At the DFT (PBEsol) level, VTaC2 (P-6) (at 10 GPa) shows a unit-cell parameter a of 4.906 Å, a lattice constant c of 5.805 Å, a density of 10.53 g/cc, an average nearest-neighbor distance ⟨dNN⟩ of 2.036 Å, a min. V–1NN distance of 1.988 Å and a maximum first-shell bond length around vanadium of 2.063 Å. At the DFT (PBE) level, Ta2NbN3 (P-62m) (-1% biaxial strain in the (0001) plane) shows a unit-cell parameter a of 5.062 Å, a lattice constant c of 5.804 Å, a density of 12.81 g/cc, an average nearest-neighbor distance ⟨dNN⟩ of 2.222 Å, a min. Ta–1NN distance of 2.218 Å and a maximum first-shell bond length around tantalum of 2.228 Å. At the DFT (PBEsol) level, Si2CO6 (C2) (at 5 GPa) shows a unit-cell parameter a of 7.416 Å, a lattice constant b of 4.737 Å, a lattice constant c of 5.021 Å, a density of 3.092 g/cc, an average nearest-neighbor distance ⟨dNN⟩ of 1.482 Å and a min. O–1NN distance of 1.381 Å. According to DFT (PBE), a sheet of FeTaSe4 (uniaxial strain εxx = +2.4%, x ∥ shortest lattice vector) has a unit-cell parameter a of 3.506 Å, a lattice constant b of 5.627 Å, an average nearest-neighbor distance ⟨dNN⟩ of 2.458 Å, a distance between the outermost atomic planes of 3.337 Å, a min. Fe–1NN distance of 2.427 Å and a maximum first-shell bond length around iron of 2.457 Å. At the PBE+D3(BJ) level, MgSnO2 (Imma) (P = 4 GPa) shows a unit-cell parameter a of 5.474 Å, a lattice constant b of 5.533 Å, a lattice constant c of 7.889 Å, a density of 4.865 g/cc, an average nearest-neighbor distance ⟨dNN⟩ of 2.044 Å and a min. Mg–1NN distance of 1.993 Å. According to DFT (PBEsol), Ni2GeSi (P21/m) has a unit-cell parameter a of 5.181 Å, a lattice constant b of 3.414 Å, a lattice constant c of 5.643 Å, a density of 7.257 g/cc, an average nearest-neighbor distance ⟨dNN⟩ of 2.291 Å and a β angle of the conventional unit cell of 90.07 deg. According to r2SCAN+rVV10, CuSn2ZnO4 (P4mm) (P = 2 GPa) has a unit-cell parameter a of 3.785 Å, a lattice constant c of 7.565 Å, a density of 6.594 g/cc and an average nearest-neighbor distance ⟨dNN⟩ of 2.024 Å. According to r2SCAN meta-GGA, BaZrSe3 (Pnma) has a unit-cell parameter a of 9.162 Å, a lattice constant b of 4.055 Å, a lattice constant c of 15.03 Å, a density of 5.537 g/cc and an average nearest-neighbor distance ⟨dNN⟩ of 2.787 Å. At the DFT (PBEsol) level, BVO4 (I-4) shows a unit-cell parameter a of 4.991 Å, a lattice constant c of 7.264 Å, a density of 2.308 g/cc, an average nearest-neighbor distance ⟨dNN⟩ of 1.501 Å, a min. O–1NN distance of 1.460 Å and a maximum first-shell bond length around oxygen of 1.460 Å. According to DFT (PBE), La2YAl3O9 (Cmmm) has a unit-cell parameter a of 5.341 Å, a lattice constant b of 16.01 Å, a lattice constant c of 3.774 Å, a density of 6.090 g/cc and an average nearest-neighbor distance ⟨dNN⟩ of 2.035 Å. According to DFT (PBEsol), Ba2ZrTiO6 (P4/mmm) (uniaxial strain ∥ [001]: -0.5%) has a unit-cell parameter a of 4.110 Å, a lattice constant c of 8.100 Å, a density of 6.186 g/cc, an average nearest-neighbor distance ⟨dNN⟩ of 2.172 Å, a min. O–1NN distance of 1.931 Å and a maximum first-shell bond length around oxygen of 2.119 Å. At the DFT (PBEsol) level, Mg2CdZnO4 (C2/m) (+2% equibiaxial strain in (100)) shows a unit-cell parameter a of 10.56 Å, a lattice constant b of 6.329 Å, a lattice constant c of 7.726 Å, a density of 5.602 g/cc, an average nearest-neighbor distance ⟨dNN⟩ of 2.149 Å and a min. Mg–1NN distance of 2.166 Å. According to DFT (PBEsol), Co2NiSi6 (Immm) has a unit-cell parameter a of 3.760 Å, a lattice constant b of 5.334 Å, a lattice constant c of 11.30 Å, a density of 5.058 g/cc, an average nearest-neighbor distance ⟨dNN⟩ of 2.298 Å and a min. Ni–1NN distance of 2.316 Å. According to DFT (PBEsol), Ga3Al2As4Sb (R3m) (+0.8% equibiaxial strain in (0001)) has a unit-cell parameter a of 4.111 Å, a lattice constant c of 49.83 Å, a density of 4.675 g/cc, an average nearest-neighbor distance ⟨dNN⟩ of 2.476 Å, a min. Ga–1NN distance of 2.456 Å and a maximum first-shell bond length around gallium of 2.641 Å. According to DFT (PBEsol), LiNbO3 (P21/c) (uniaxial strain ∥ [010]: +1.5%) has a unit-cell parameter a of 6.143 Å, a lattice constant b of 8.314 Å, a lattice constant c of 9.390 Å, a density of 4.096 g/cc, an average nearest-neighbor distance ⟨dNN⟩ of 1.905 Å and a min. Li–1NN distance of 1.905 Å. Measurements on unstrained LiNbO3 (R3c) find a density of 4.65 g/cm³ (congruent composition). At the r2SCAN meta-GGA level, Hf2WSiC4 (P3m1) (P = 6 GPa) shows a unit-cell parameter a of 3.339 Å, a lattice constant c of 11.02 Å, a density of 9.628 g/cc, an average nearest-neighbor distance ⟨dNN⟩ of 1.984 Å, a min. Si–1NN distance of 1.887 Å and a maximum first-shell bond length around silicon of 1.988 Å.